First-principles data

Fd-3m HfMo2(111) on a Pm-3m MgAu(110) substrate, coincidence cell 4 | r2SCAN+rVV10 | ideal work of separation 3.36 J/m^2 | d_min (film–substrate) 2.76 angstrom | junction contact potential 0.659 eV
C2/m NbAs2(001) on a Fm-3m CoSi2(111) substrate, coincidence cell 2 | r2SCAN+rVV10 | ideal work of separation 2.86 J/m^2 | d_min (film–substrate) 2.42 angstrom | junction contact potential -1.12 eV
Pt(001) in contact with Sr-terminated orthorhombic perovskite-type SrHfO3(101) | r2SCAN+rVV10 with HSE06 band edges | n-type Schottky barrier height 2.95 eV
Al3CuP2Se2 (P-4m2) | r2SCAN | theoretical bandgap energy 1.20 eV
Im-3m Ta(110) on a P4/nmm LaOCl(001) substrate | r2SCAN+rVV10 (remark: this method failed a lab check: work of separation) | ideal work of separation 0.688 J/m^2
Pnma Ru4Si3(010) on an I41/a SrZnF4(001) substrate | r2SCAN+rVV10 (remark: this method failed a lab check: work of separation) | ideal work of separation 0.617 J/m^2
Fm-3m AgCl(111) on R-3m SnSb2Te4(0001) | r2SCAN+rVV10 | ideal work of separation 0.454 J/m^2 | d_min (film–substrate) 2.83 angstrom | potential step due to the interface dipole 1.65 eV
R-3 CrBr3(0001) on a P63/mmc MoSe2(0001) substrate | r2SCAN+rVV10 | ideal work of separation 0.246 J/m^2 | d_min (film–substrate) 3.61 angstrom | potential step due to the interface dipole 0.138 eV
P42/mnm MoO2(101) on C2/c Ta2O5(100) | r2SCAN+rVV10 (remark: this method failed a lab check: work of separation) | ideal work of separation 2.77 J/m^2
P63/mmc MoSe2(0001) on Pca21 Bi2MoO6(100) | r2SCAN+rVV10 with HSE06 band edges | valence-band edge of MoSe2 above that of Bi2MoO6 2.31 eV | conduction-band edge of MoSe2 above that of Bi2MoO6 0.662 eV
orthorhombic lanthanum scandate | r2SCAN | electronic contribution to the dielectric constant from r2SCAN 4.63
I-42d ZnSnAs2(100) on a Pm-3m BaSnO3(100) substrate, coincidence cell 2 | r2SCAN+rVV10 | ideal work of separation 1.39 J/m^2 | d_min (film–substrate) 1.98 angstrom | potential step due to the interface dipole -0.112 eV
F-43m GaSb(110)/Fd-3m Y2Ti2O7(110) heterojunction | r2SCAN+rVV10 with HSE06 band edges | valence-band edge of GaSb above that of Y2Ti2O7 3.99 eV | conduction-band edge of GaSb above that of Y2Ti2O7 0.101 eV
Fm-3m Rh(100) on a F-43m GaSb(100) substrate | r2SCAN+rVV10 (remark: this method failed a lab check: work of separation) | ideal work of separation 3.70 J/m^2
P63/m Ba4Ta2O9(0001) on P-3m1 Ba5Ta4O15(0001) | r2SCAN+rVV10 with HSE06 band edges | valence-band edge of Ba4Ta2O9 above that of Ba5Ta4O15 0.159 eV | conduction-band edge of Ba4Ta2O9 above that of Ba5Ta4O15 1.41 eV
Cd(0001) in contact with scheelite-type SrMoO4(001) | r2SCAN+rVV10 (remark: this method failed a lab check: a work of adhesion's change between two substrates) | ideal work of separation 0.390 J/m^2 | work of adhesion (limited to the metal's work of cohesion) 0.393 J/m^2 | equilibrium contact angle 98.3 deg
Fm-3m Ir(111) on a P63/mmc Sc2O2S(0001) substrate | r2SCAN+rVV10 | d_min (film–substrate) 2.17 angstrom | potential step due to the interface dipole 1.22 eV
I41/amd YSi2(103)/I41/amd ZrSiO4(110) interface | r2SCAN+rVV10 with HSE06 band edges (remark: this method failed a lab check: a barrier's change between two metals on one substrate) | n-type Schottky barrier height 1.79 eV | p-type Schottky barrier height 4.70 eV
Os on BeTe(110) | r2SCAN with HSE06 band edges (remark: this method failed a lab check: a barrier's change between two contacts on one III–V crystal; this method failed a lab check: a barrier's change between two nitrides or other such compounds on Si or Ge) | n-type Schottky barrier height 1.46 eV | p-type Schottky barrier height 0.949 eV
W(110) on ScPO4(100) (zircon structure) | r2SCAN+rVV10 | interfacial distance 2.09 angstrom
R-3m Bi2Te3(0001) on a P63/mmc WSe2(0001) substrate | r2SCAN+rVV10 | ideal work of separation 0.265 J/m^2 | d_min (film–substrate) 3.61 angstrom | potential step due to the interface dipole 0.0225 eV
Hg0.5625Zn0.3125Mg0.125Se/CdS, strained to InP (001) | HSE06 with spin–orbit coupling | conduction-band edge of CdS above that of Hg0.5625Zn0.3125Mg0.125Se 0.507 eV | valence-band edge of Hg0.5625Zn0.3125Mg0.125Se above that of CdS 0.786 eV | theoretical bandgap of Hg0.5625Zn0.3125Mg0.125Se 0.799 eV | theoretical bandgap of CdS 2.09 eV
Fm-3m K2SiF6(110) on an I-42d CuInS2(110) substrate | r2SCAN+rVV10 | ideal work of separation 0.308 J/m^2 | d_min (film–substrate) 2.29 angstrom | potential step due to the interface dipole -0.451 eV
F-43m ZnS(100)/C2/c BiVO4(010) heterojunction | r2SCAN+rVV10 with HSE06 band edges | valence-band edge of ZnS above that of BiVO4 2.14 eV | conduction-band edge of ZnS above that of BiVO4 2.41 eV